Relaxed structures from a DFT study of N on Si's site at the perfect 60° dislocation in Si (Fd-3m)

They can include metastable forms and reference structures, such as a clean host or a free molecule. Learned potentials proposed many of the starting structures, and made any amorphous part.

The defect in the dipole's cell (NSi575, charge +1), relaxed in r2SCAN with forces of up to 0.12 eV/Å left:
576
Lattice="18.2425 -18.9558 -1.0481 21.6862 18.9558 0.6063 0 0 15.3992" pbc="T T T"
Si 26.007 0.346 -0.263
Si 23.831 -0.416 -0.198
Si 29.109 -3.321 -0.054
Si 17.614 -2.754 -0.064
Si 19.832 -16.199 0.013
Si 22.114 -15.399 0.023
Si 20.026 -6.723 0.049
Si 22.235 -5.93 0.048
Si 15.464 -3.592 0.003
Si 22.088 -3.565 -0.044
Si 24.3 -2.752 -0.029
Si 15.48 -15.435 0.064
Si 15.633 -13.084 0.136
Si 22.274 -13.03 0.071
Si 17.837 -12.253 0.088
Si 24.547 -12.263 0.109
Si 17.879 -9.892 0.106
Si 24.587 -9.869 0.103
Si 20.089 -9.087 0.08
Si 13.49 -6.833 0.144
Si 26.827 -6.638 0.103
Si 15.63 -5.946 0.083
Si 11.297 -3.173 0.138
Si 13.533 -9.152 0.174
Si 26.841 -9.06 0.159
Si 29.085 -5.74 0.166
Si 11.335 -9.885 0.345
Si 31.576 -2.647 0.313
Si 10.895 -0.924 0.327
Si 32.247 -0.335 0.442
Si 9.125 -6.142 0.479
Si 38.821 -0.422 0.522
Si 34.519 0.394 0.519
Si 6.912 -6.793 0.606
Si 9.146 -3.856 0.589
Si 34.948 2.729 0.73
Si 5.004 -2.746 0.758
Si 30.8 3.83 0.891
Si 33.022 6.766 0.88
Si 5.445 -0.408 0.969
Si 7.717 0.32 1.036
Si 1.164 0.413 0.979
Si 30.809 6.114 1.006
Si 29.055 0.878 1.121
Si 8.405 2.632 1.131
Si 28.596 9.856 1.141
Si 28.651 3.126 1.332
Si 10.844 3.312 1.338
Si 10.84 5.77 1.288
Si 13.083 6.686 1.342
Si 26.446 6.793 1.336
Si 13.063 9.131 1.28
Si 26.399 9.115 1.309
Si 17.674 5.922 1.433
Si 24.307 5.9 1.39
Si 19.89 6.708 1.433
Si 19.835 9.073 1.403
Si 15.334 9.889 1.368
Si 22.051 9.867 1.379
Si 22.1 12.23 1.399
Si 15.373 12.282 1.357
Si 17.662 13.029 1.412
Si 24.307 13.06 1.351
Si 24.474 15.414 1.426
Si 15.619 2.742 1.493
Si 22.319 2.736 1.542
Si 24.486 3.537 1.459
Si 17.833 3.555 1.515
Si 17.888 15.394 1.492
Si 20.16 16.188 1.493
Si 13.972 -0.445 1.672
Si 20.543 -0.413 1.72
Si 27.187 -0.32 1.729
Si 16.111 0.402 1.66
Si 22.73 0.395 1.725
Si 18.758 -15.401 1.946
Si 18.744 -3.562 1.876
Si 25.547 -3.5 1.916
Si 14.367 -2.797 1.92
Si 20.934 -2.762 1.862
Si 27.799 -2.622 1.892
Si 16.523 -16.239 1.971
Si 18.928 -13.039 2.003
Si 21.165 -12.237 1.995
Si 21.213 -9.868 2.003
Si 16.786 -9.098 2.035
Si 23.45 -9.078 2.018
Si 16.723 -6.742 2.01
Si 23.41 -6.698 1.978
Si 18.906 -5.925 1.965
Si 25.645 -5.882 2.01
Si 12.357 -3.905 2.045
Si 14.57 -12.266 2.068
Si 14.604 -9.929 2.096
Si 27.969 -9.904 2.103
Si 30.222 -6.598 2.121
Si 12.428 -6.188 2.119
Si 32.516 -5.868 2.242
Si 10.231 -9.167 2.306
Si 32.641 -3.485 2.28
Si 31.175 0.691 2.26
Si 10.224 -6.866 2.367
Si 34.999 -2.761 2.353
Si 35.512 -0.43 2.444
Si 8.132 -2.947 2.547
Si 37.78 0.378 2.459
Si 5.866 -5.97 2.553
Si 5.949 -3.643 2.653
Si 33.95 3.607 2.669
Si 10.849 -0.89 2.773
Si 31.748 2.918 2.763
Si 34.05 5.937 2.779
Si 2.207 -0.399 2.904
Si 4.49 0.408 2.938
Si 8.572 -0.663 2.956
Si 4.961 2.747 2.996
Si 29.717 6.814 2.979
Si 29.695 9.117 3.04
Si 7.305 3.474 3.059
Si 7.421 5.866 3.091
Si 27.556 6.018 3.246
Si 9.707 6.617 3.193
Si 11.955 9.928 3.213
Si 25.312 9.917 3.228
Si 12.148 2.642 3.318
Si 14.275 5.909 3.294
Si 16.516 6.707 3.342
Si 23.203 6.699 3.318
Si 16.471 9.088 3.304
Si 23.141 9.061 3.296
Si 18.717 9.862 3.326
Si 18.769 12.231 3.336
Si 25.347 12.247 3.263
Si 21.016 13.024 3.332
Si 25.572 2.767 3.42
Si 14.391 3.521 3.377
Si 21.187 3.552 3.448
Si 27.664 3.689 3.371
Si 21.009 5.911 3.365
Si 21.219 15.385 3.406
Si 23.456 16.217 3.38
Si 12.688 0.321 3.499
Si 18.996 2.752 3.461
Si 17.219 -0.41 3.627
Si 19.391 0.403 3.618
Si 23.931 -0.4 3.679
Si 26.107 0.459 3.677
Si 15.475 -3.596 3.845
Si 22.11 -3.554 3.805
Si 17.622 -2.758 3.787
Si 24.335 -2.746 3.824
Si 19.826 -16.198 3.861
Si 15.463 -15.436 3.9
Si 22.107 -15.393 3.87
Si 22.272 -13.026 3.919
Si 17.836 -12.254 3.935
Si 20.093 -9.084 3.926
Si 20.039 -6.717 3.891
Si 15.627 -5.953 3.937
Si 22.254 -5.922 3.889
Si 11.219 -2.992 3.852
Si 15.627 -13.081 3.974
Si 24.544 -12.26 3.956
Si 17.882 -9.891 3.953
Si 24.587 -9.868 3.952
Si 26.842 -9.065 4.009
Si 13.501 -6.875 4.047
Si 26.831 -6.642 3.961
Si 29.084 -5.752 4.021
Si 29.082 -3.309 3.976
Si 13.534 -9.187 4.052
Si 11.33 -9.914 4.2
Si 31.512 -2.645 4.199
Si 32.062 -0.312 4.212
Si 9.134 -6.096 4.317
Si 34.408 0.402 4.33
Si 6.922 -6.766 4.449
Si 9.137 -3.797 4.416
Si 38.818 -0.432 4.371
Si 5.033 -2.748 4.624
Si 34.922 2.727 4.564
Si 33.008 6.733 4.739
Si 1.144 0.415 4.819
Si 30.8 3.761 4.772
Si 5.549 -0.421 4.859
Si 30.797 6.06 4.87
Si 7.889 0.297 4.974
Si 8.439 2.635 4.992
Si 28.599 9.88 4.986
Si 10.846 5.766 5.146
Si 26.433 6.831 5.136
Si 26.397 9.145 5.132
Si 10.859 3.315 5.198
Si 24.304 5.914 5.247
Si 13.094 6.659 5.208
Si 13.081 9.082 5.161
Si 15.34 9.874 5.226
Si 22.049 9.866 5.226
Si 22.099 12.23 5.25
Si 15.386 12.266 5.226
Si 24.311 13.055 5.211
Si 15.604 2.749 5.341
Si 28.723 2.942 5.34
Si 24.47 3.553 5.342
Si 17.667 5.921 5.284
Si 19.886 6.706 5.285
Si 19.831 9.073 5.255
Si 17.664 13.02 5.265
Si 17.84 15.386 5.323
Si 24.496 15.411 5.288
Si 20.128 16.182 5.329
Si 22.309 2.744 5.389
Si 17.827 3.551 5.364
Si 13.839 -0.489 5.493
Si 16.005 0.395 5.493
Si 20.552 -0.412 5.555
Si 22.725 0.402 5.551
Si 18.746 -3.566 5.722
Si 20.933 -2.762 5.705
Si 27.251 -0.343 5.695
Si 16.508 -16.236 5.813
Si 18.75 -15.405 5.793
Si 21.162 -12.241 5.846
Si 23.404 -6.704 5.828
Si 18.913 -5.927 5.808
Si 12.284 -3.737 5.807
Si 25.535 -3.512 5.795
Si 14.369 -2.801 5.755
Si 18.923 -13.043 5.852
Si 14.587 -12.28 5.923
Si 21.209 -9.871 5.853
Si 16.791 -9.097 5.884
Si 23.447 -9.084 5.868
Si 16.731 -6.741 5.856
Si 12.379 -6.063 5.935
Si 25.64 -5.892 5.868
Si 27.785 -2.649 5.919
Si 14.62 -9.954 5.955
Si 27.968 -9.902 5.957
Si 30.222 -6.598 5.975
Si 10.233 -9.151 6.145
Si 32.513 -5.859 6.095
Si 10.214 -6.847 6.206
Si 32.629 -3.471 6.154
Si 34.989 -2.757 6.202
Si 31.381 0.633 6.237
Si 35.469 -0.42 6.256
Si 37.757 0.38 6.288
Si 5.883 -5.964 6.408
Si 8.193 -2.947 6.423
Si 29.102 0.842 6.441
Si 5.993 -3.633 6.518
Si 33.997 3.614 6.535
Si 31.813 2.915 6.641
Si 34.068 5.94 6.634
Si 2.186 -0.395 6.728
Si 4.451 0.419 6.744
Si 4.959 2.752 6.835
Si 29.706 6.83 6.82
Si 8.774 -0.72 6.915
Si 7.304 3.489 6.898
Si 7.42 5.875 6.935
Si 29.697 9.131 6.881
Si 9.707 6.622 7.043
Si 27.585 3.852 7.149
Si 27.504 6.139 7.068
Si 23.142 9.073 7.146
Si 11.955 9.929 7.067
Si 25.328 9.897 7.087
Si 25.365 12.237 7.118
Si 12.151 2.611 7.18
Si 14.388 3.511 7.241
Si 14.271 5.904 7.166
Si 21.013 5.911 7.215
Si 16.512 6.703 7.199
Si 23.203 6.718 7.169
Si 16.468 9.085 7.166
Si 18.713 9.861 7.179
Si 18.763 12.231 7.194
Si 21.009 13.021 7.183
Si 21.205 15.383 7.238
Si 23.439 16.22 7.213
Si 25.576 2.737 7.278
Si 18.993 2.752 7.31
Si 21.185 3.549 7.302
Si 17.211 -0.407 7.44
Si 12.752 0.294 7.423
Si 19.393 0.403 7.448
Si 23.827 -0.412 7.523
Si 17.612 -2.754 7.626
Si 25.995 0.37 7.561
Si 19.831 -16.2 7.707
Si 22.113 -15.4 7.719
Si 20.023 -6.725 7.739
Si 22.231 -5.932 7.733
Si 15.462 -3.593 7.698
Si 22.078 -3.566 7.653
Si 24.285 -2.751 7.669
Si 15.48 -15.438 7.764
Si 15.632 -13.086 7.835
Si 22.273 -13.031 7.768
Si 17.837 -12.255 7.786
Si 24.546 -12.265 7.807
Si 17.879 -9.894 7.803
Si 24.585 -9.872 7.803
Si 20.087 -9.089 7.775
Si 13.488 -6.837 7.841
Si 26.822 -6.642 7.819
Si 15.629 -5.948 7.779
Si 11.298 -3.172 7.838
Si 13.53 -9.157 7.872
Si 26.839 -9.064 7.862
Si 29.084 -5.753 7.874
Si 11.331 -9.894 8.043
Si 29.092 -3.332 7.994
Si 10.895 -0.923 8.027
Si 31.561 -2.648 8.119
Si 9.125 -6.141 8.18
Si 38.817 -0.424 8.21
Si 32.243 -0.335 8.164
Si 34.517 0.389 8.228
Si 6.912 -6.791 8.306
Si 9.146 -3.855 8.291
Si 34.949 2.725 8.432
Si 5.003 -2.745 8.457
Si 30.79 3.805 8.601
Si 33.015 6.754 8.58
Si 5.445 -0.408 8.667
Si 7.717 0.32 8.736
Si 1.162 0.411 8.67
Si 30.801 6.095 8.707
Si 8.405 2.632 8.832
Si 28.596 9.858 8.841
Si 29.061 0.827 8.905
Si 10.844 3.311 9.041
Si 10.84 5.768 8.996
Si 26.441 6.8 9.039
Si 13.061 9.131 9.041
Si 26.398 9.12 9.01
Si 24.306 13.061 9.049
Si 28.641 3.089 9.053
Si 17.672 5.922 9.134
Si 24.296 5.921 9.096
Si 13.082 6.686 9.072
Si 19.888 6.709 9.132
Si 19.834 9.074 9.103
Si 15.333 9.892 9.083
Si 22.049 9.87 9.077
Si 22.098 12.232 9.098
Si 15.367 12.287 9.095
Si 17.657 13.031 9.121
Si 24.473 15.414 9.121
Si 15.618 2.742 9.195
Si 22.31 2.739 9.245
Si 17.831 3.555 9.215
Si 24.466 3.568 9.173
Si 17.863 15.399 9.165
Si 20.146 16.188 9.17
Si 13.971 -0.445 9.371
Si 20.528 -0.412 9.421
Si 16.109 0.402 9.359
Si 22.711 0.395 9.434
Si 27.227 -0.439 9.544
Si 18.763 -15.402 9.642
Si 18.73 -3.565 9.568
Si 25.461 -3.541 9.631
Si 14.369 -2.798 9.618
Si 20.913 -2.762 9.554
Si 16.531 -16.237 9.669
Si 18.926 -13.042 9.701
Si 21.161 -12.244 9.693
Si 21.2 -9.879 9.701
Si 16.786 -9.099 9.733
Si 23.432 -9.095 9.715
Si 16.721 -6.744 9.706
Si 23.365 -6.723 9.669
Si 18.904 -5.927 9.659
Si 25.581 -5.912 9.704
Si 12.359 -3.906 9.744
Si 14.572 -12.265 9.767
Si 14.604 -9.928 9.794
Si 27.965 -9.889 9.812
Si 12.429 -6.189 9.818
Si 30.159 -6.451 9.892
Si 10.232 -9.168 10.004
Si 32.501 -5.815 9.969
Si 27.725 -2.865 9.978
Si 35.034 -2.753 10.05
Si 31.205 0.678 10.007
Si 10.225 -6.867 10.066
Si 32.698 -3.44 10.062
Si 35.536 -0.422 10.148
Si 8.13 -2.946 10.248
Si 37.796 0.381 10.153
Si 5.866 -5.968 10.252
Si 5.947 -3.641 10.353
Si 33.962 3.609 10.375
Si 10.849 -0.89 10.473
Si 31.763 2.912 10.469
Si 34.053 5.937 10.477
Si 2.204 -0.398 10.598
Si 4.489 0.409 10.635
Si 8.572 -0.663 10.657
Si 4.96 2.748 10.694
Si 29.715 6.813 10.677
Si 29.695 9.116 10.739
Si 7.305 3.478 10.758
Si 7.421 5.871 10.791
Si 27.553 6.023 10.946
Si 9.709 6.626 10.896
Si 25.31 9.923 10.928
Si 12.149 2.64 11.02
Si 14.278 5.905 11.007
Si 16.517 6.707 11.046
Si 23.195 6.713 11.021
Si 16.474 9.089 11.012
Si 23.137 9.071 10.997
Si 18.718 9.864 11.027
Si 11.926 10.01 10.957
Si 18.771 12.234 11.039
Si 25.347 12.252 10.962
Si 21.016 13.026 11.032
Si 25.561 2.779 11.113
Si 14.393 3.517 11.084
Si 21.179 3.553 11.149
Si 27.657 3.695 11.073
Si 21.005 5.913 11.065
Si 21.21 15.388 11.091
Si 23.451 16.218 11.071
Si 12.689 0.32 11.2
Si 18.99 2.752 11.162
Si 17.212 -0.414 11.326
Si 19.38 0.403 11.319
Si 23.918 -0.407 11.377
Si 26.09 0.472 11.372
Si 15.474 -3.597 11.546
Si 22.056 -3.562 11.503
Si 17.621 -2.76 11.488
Si 24.263 -2.765 11.524
Si 19.829 -16.197 11.561
Si 15.491 -15.414 11.601
Si 22.108 -15.393 11.57
Si 22.269 -13.028 11.619
Si 17.844 -12.246 11.634
Si 20.09 -9.086 11.626
Si 20.025 -6.721 11.591
Si 15.629 -5.954 11.637
Si 22.233 -5.929 11.588
N 28.252 -3.637 11.584
Si 11.22 -2.992 11.552
Si 15.639 -13.067 11.674
Si 24.54 -12.26 11.656
Si 17.881 -9.888 11.653
Si 24.574 -9.87 11.652
Si 26.824 -9.06 11.71
Si 13.503 -6.876 11.747
Si 26.761 -6.641 11.654
Si 28.832 -5.423 11.674
Si 13.535 -9.187 11.751
Si 11.33 -9.914 11.898
Si 32.18 -0.319 11.93
Si 9.134 -6.096 12.016
Si 31.621 -2.588 11.979
Si 34.469 0.451 12.038
Si 6.923 -6.765 12.147
Si 9.138 -3.797 12.115
Si 38.827 -0.43 12.071
Si 5.027 -2.746 12.323
Si 34.963 2.756 12.267
Si 33.009 6.732 12.437
Si 1.15 0.417 12.518
Si 30.801 3.76 12.467
Si 5.546 -0.419 12.558
Si 30.796 6.059 12.567
Si 7.887 0.299 12.673
Si 8.438 2.638 12.692
Si 28.599 9.882 12.684
Si 10.847 5.772 12.847
Si 26.43 6.838 12.832
Si 26.395 9.152 12.83
Si 10.859 3.318 12.898
Si 24.3 5.922 12.943
Si 13.09 6.676 12.908
Si 13.073 9.111 12.861
Si 15.338 9.887 12.926
Si 22.05 9.87 12.929
Si 22.101 12.234 12.95
Si 15.381 12.279 12.928
Si 24.312 13.058 12.911
Si 15.607 2.741 13.042
Si 28.724 2.93 13.024
Si 24.461 3.563 13.03
Si 17.67 5.919 12.985
Si 19.887 6.707 12.986
Si 19.834 9.074 12.954
Si 17.665 13.025 12.966
Si 17.871 15.389 13.022
Si 24.487 15.415 12.985
Si 20.148 16.184 13.026
Si 22.305 2.743 13.086
Si 17.827 3.549 13.066
Si 27.761 -2.849 13.166
Si 13.839 -0.491 13.195
Si 16.005 0.389 13.195
Si 22.711 0.398 13.244
Si 20.541 -0.414 13.253
Si 27.307 -0.439 13.261
Si 18.737 -3.568 13.43
Si 20.919 -2.763 13.415
Si 16.519 -16.23 13.516
Si 18.757 -15.404 13.496
Si 21.16 -12.244 13.547
Si 23.37 -6.72 13.534
Si 18.913 -5.928 13.514
Si 12.286 -3.738 13.507
Si 25.481 -3.536 13.465
Si 14.371 -2.802 13.458
Si 18.923 -13.043 13.553
Si 14.592 -12.276 13.622
Si 21.2 -9.878 13.555
Si 27.97 -9.88 13.646
Si 16.793 -9.095 13.585
Si 23.434 -9.093 13.571
Si 16.731 -6.74 13.56
Si 30.16 -6.432 13.589
Si 12.381 -6.063 13.634
Si 25.59 -5.908 13.569
Si 14.622 -9.95 13.656
Si 10.235 -9.151 13.844
Si 32.507 -5.807 13.775
Si 32.772 -3.434 13.826
Si 10.216 -6.847 13.905
Si 35.076 -2.749 13.924
Si 31.411 0.646 13.913
Si 35.506 -0.407 13.958
Si 37.779 0.388 13.995
Si 5.883 -5.963 14.108
Si 8.191 -2.947 14.121
Si 29.116 0.806 14.066
Si 5.99 -3.632 14.216
Si 34.005 3.624 14.23
Si 31.82 2.925 14.337
Si 34.072 5.947 14.334
Si 2.184 -0.394 14.433
Si 4.45 0.42 14.446
Si 4.959 2.754 14.536
Si 29.707 6.832 14.516
Si 8.773 -0.72 14.614
Si 7.305 3.494 14.598
Si 7.421 5.883 14.635
Si 29.697 9.133 14.578
Si 9.709 6.635 14.739
Si 11.932 10.024 14.72
Si 27.586 3.855 14.825
Si 27.505 6.141 14.758
Si 23.144 9.072 14.848
Si 25.328 9.898 14.788
Si 25.365 12.238 14.818
Si 12.151 2.61 14.878
Si 25.588 2.723 14.933
Si 14.389 3.507 14.935
Si 14.275 5.897 14.853
Si 21.016 5.91 14.916
Si 16.514 6.702 14.895
Si 23.206 6.715 14.872
Si 16.473 9.084 14.857
Si 18.716 9.861 14.877
Si 18.77 12.23 14.888
Si 21.013 13.023 14.883
Si 21.205 15.384 14.947
Si 23.438 16.222 14.918
Si 18.996 2.751 15.012
Si 21.187 3.548 15.002
Si 17.214 -0.409 15.143
Si 12.751 0.293 15.123
Si 19.395 0.402 15.151
